[GLLB-SC] NaLiTaNbO6 (space group C2, No. 5): calculated smallest direct gap = 6.463 eV